Computed values

We ran revPBE on ZrTi3Si8 [#21] and found that its DOS within ~0.4 eV of EF is 0.351 states/eV per atom.
When TaPt3S6Se2 [#10] is calculated with PBE+D3(BJ) (remark: doubtful: the average over energy may be far from the value at the Fermi level itself, and can even change the other way), the DOS within ~0.4 eV of EF is 0.331 states/eV per atom.
When HfMo2N3 [#187] (-2.4% biaxial strain in the (0001) plane) is calculated with r²SCAN, the DOS within ~0.4 eV of EF is 0.370 states/eV per atom, the E_strained − E_unstrained is 23.49 meV/atom and the ⟨σ∥⟩ (tension positive) is -15.19 GPa.
We ran PBEsol on T2-Mo5B2Si and found that its DOS within ~0.4 eV of EF is 0.619 states/eV per atom.
We ran rVV10 on NbWMo2Se8 [#187] and found that its DOS within ~0.4 eV of EF is 0.226 states/eV per atom.
We ran LDA on Fe [Im-3m] (no spin) and found that its DOS within ~0.4 eV of EF is 2.834 states/eV per atom.
We ran r²SCAN on Co3Ir2Si10 [#166] and found that its DOS within ~0.4 eV of EF is 0.307 states/eV per atom.
When HfZrMo2N4 [#25] (Pmm2 order with 46% unlike pairs) is calculated with PBE, the DOS within ~0.4 eV of EF is 0.527 states/eV per atom.
We ran r²SCAN on WRuIr2O8 [#65] (-0.5% biaxial strain in the (010) plane) and found that its DOS within ~0.4 eV of EF is 0.335 states/eV per atom.
When HfTi2Ta3N6 [#25] (+1.5% uniaxial strain along [001]) is calculated with AM05, the DOS within ~0.4 eV of EF is 0.420 states/eV per atom.
We ran PBE on MnAl4 [#229] (on the lattice of MnGa4) and found that its DOS within ~0.4 eV of EF is 0.456 states/eV per atom and its largest on-site spin moment is 0.856 μ_B.
When quadruple perovskite calcium copper ruthenate is calculated with PBE, the DOS within ~0.4 eV of EF is 0.727 states/eV per atom, the near-EF spin polarization is -0.04 % and the largest on-site spin moment is 0.709 μ_B.
When Mo3ReS8 [#25] (-2% biaxial strain in the (010) plane) is calculated with GFN1-xTB (tight binding) (remark: doubtful: it relaxed to a cell whose proportions differ from the given one's by over 8%), the DOS within ~0.4 eV of EF is 0.231 states/eV per atom, the E_strained − E_unstrained is 8.253 meV/atom and the ⟨σ∥⟩ (tension positive) is -3.736 GPa.
We ran r²SCAN on TaW2MoSe8 [#156] and found that its DOS within ~0.4 eV of EF is 0.186 states/eV per atom.
We ran optB88-vdW on Ru2WVO8 [Cmmm] (on the lattice of Hf2WVO8) and found that its DOS within ~0.4 eV of EF is 0.934 states/eV per atom and its largest on-site spin moment is 0.000 μ_B.
When TaMoO4 [P21/c] is calculated with r²SCAN, the DOS within ~0.4 eV of EF is 0.127 states/eV per atom, the near-EF spin polarization is 51.30 % and the largest on-site spin moment is 2.419 μ_B.
We ran PBEsol on MnZn6 [#65] and found that its DOS within ~0.4 eV of EF is 0.484 states/eV per atom, its near-EF spin polarization is -33.31 % and its largest on-site spin moment is 2.672 μ_B.
When Sn4Ge9Pb3 [#156] is calculated with r²SCAN, the DOS within ~0.4 eV of EF is 0.176 states/eV per atom.
When Ru5GeSi2 [P2/m] (-3% biaxial strain in the (100) plane) is calculated with r²SCAN (remark: doubtful: the average over energy may be far from the value at the Fermi level itself, and can even change the other way), the DOS within ~0.4 eV of EF is 0.665 states/eV per atom.
We ran r²SCAN on ZrTiV2Co4Si4 [#6] (+2% biaxial strain in the (001) plane) and found that its DOS within ~0.4 eV of EF is 0.726 states/eV per atom, its E_strained − E_unstrained is 10.92 meV/atom and its ⟨σ∥⟩ (tension positive) is 6.630 GPa.
When Li2FeTe2 [#115] (spins ferromagnetic) is calculated with PBE, the DOS within ~0.4 eV of EF is 0.697 states/eV per atom, the near-EF spin polarization is -81.55 % and the largest on-site spin moment is 3.290 μ_B.
We ran PBEsol on MgCdSn4O6 [#156] (on the lattice of MgCdZn4O6) and found that its DOS within ~0.4 eV of EF is 0.147 states/eV per atom.
We ran PBE+D3 on InB5N4P2 [#8] and found that its DOS within ~0.4 eV of EF is 0.079 states/eV per atom.
We ran revTPSS on RuCo3Si8 [#166] and found that its DOS within ~0.4 eV of EF is 0.340 states/eV per atom.